Calculated properties

r2SCAN+rVV10 run on hydroxylated monoclinic ZrO2(-111), with 4.5 bridging OH per nm², reaction Ru(tmm)(CO)3 → Ru(tmm)(CO)2* + CO (Ru(tmm)(CO)3 = tricarbonyl(trimethylenemethane)ruthenium) at a full inhibitor layer of bis(dimethylamino)dimethylsilane (bound by SiMe2(NMe2)2 + H* → SiC4H12N* + C2H7N; 2.3 per nm²), less one molecule per cell,, 1.33 nm² cell (remark: not checked against measurements) finished: reaction energy from the separated reactants to the adsorbed products = 0.03 eV, energy of the separated products relative to the separated reactants = 0.17 eV
rev-vdW-DF2 run on the reaction Ni(dmap)* → Ni(CH3N(CH3)CH2C(CH3)O)* + H* on Ni-terminated δ-Ni2Si(100) (axes b < a < c), dmap: 1-dimethylamino-2-propoxide (remark: this method puts whole depositions too far uphill) finished: reaction energy E_rxn, non-interacting separate adsorbates = 0.35 eV
rev-vdW-DF2 run on the reaction TiCl4* + SiCl3* → TiCl3* + SiCl4* on Si-terminated C54-TiSi2(111) (remark: this method puts whole depositions too far uphill) finished: reaction energy E_rxn, non-interacting separate adsorbates = 0.67 eV
r2SCAN+rVV10 run on W(110) (clean surface), reaction Zr(NMe2)4 → C8H23N4Zr* + H* (by C-H scission; Zr(NMe2)4 = tetrakis(dimethylamido)zirconium) at a full inhibitor layer of bis(dimethylamino)dimethylsilane (bound by SiMe2(NMe2)2 → SiC4H12N* + C2H6N*; 1.3 per nm²), 1.48 nm² of surface per supercell (remark: not checked against measurements; other bonds change too) finished: reaction energy from the separated reactants to the adsorbed products = -0.35 eV
RPBE//rev-vdW-DF2 run on dissociation of adsorbed SiHF into SiH* and F* on Si-terminated Mo₅Si₃(110) (remark: not checked against measurements) finished: reaction energy E_rxn, non-interacting separate adsorbates = 0.32 eV
optB88-vdW//rev-vdW-DF2 run on the reaction CH3CH* → CH3* + CH* on Co/Si-terminated CoSi(100) (remark: not checked against measurements) finished: reaction energy E_rxn, non-interacting separate adsorbates = 0.12 eV
r2SCAN+rVV10 run on hydroxylated α-quartz SiO₂(0001) (9.7 geminal silanols/nm²), etch step (*O)Si(OH)3 + H2O(g) + NH3(g) → *OH + NH3(g) + Si(OH)4(g) (H2O breaking the last Si-O back bond, with NH3 as the proton's relay; once the site has reacted with 1 H2O), simulation box with 1.44 nm² in-plane area (remark: not checked against measurements; other bonds change too) finished: energy of the separated products relative to the separated reactants = 0.90 eV, final-state energy relative to the separated reactants (products still adsorbed) = -0.79 eV, product desorption energy (total for both gas molecules) = 1.69 eV
r2SCAN+rVV10 run on amorphous Si2N2O, reaction Si-O + HBr → Si-Br + H-O of one molecule with one Si-O bond, at one 1.64 Å bond picked as typical, with the attacked Si bonded to 1 O and 3 N, and the leaving O to 2 Si at an angle of 126° to the bond (remark: this method missed its lab check on reaction energies; a learned potential made the glass; other bonds change too) finished: Δ_rE relative to the infinitely separated molecule and glass, negative if exoergic = 1.46 eV
RPBE//rev-vdW-DF2 run on dissociation of adsorbed TaF₃ into TaF₂* and F* on Si-terminated TaSi₂(101̄2) (remark: this method puts whole depositions too far uphill) finished: reaction energy E_rxn, non-interacting separate adsorbates = -0.41 eV
rev-vdW-DF2//r2SCAN+rVV10 run on Cu(111) (clean surface), reaction HfI4 → HfI3* + I* at a full inhibitor layer of acetic acid (bound by AcOH → C2H3O2* + ½ H2; 6.7 per nm²), 1.48 nm² of surface per supercell (remark: not checked against measurements; the inhibitors move aside, over an unknown barrier) finished: reaction energy from the separated reactants to the adsorbed products = -1.62 eV
r2SCAN+rVV10//rev-vdW-DF2 run on dissociation of adsorbed SiFI into SiI* and F* on Si-terminated NbSi₂(101̄2) (remark: not checked against measurements; a pose with a barely broken bond is lower) finished: reaction energy E_rxn, non-interacting separate adsorbates = -0.50 eV
r2SCAN+rVV10//rev-vdW-DF2 run on the reaction cyclo[C(CH2CH3)CH2CH2CHCH]* → EtCpH* + H* on Ni/Si-terminated NiSi(010) (axes b < a < c), EtCpH: 1-ethylcyclopentadiene (remark: not checked against measurements) finished: reaction energy E_rxn, non-interacting separate adsorbates = -0.58 eV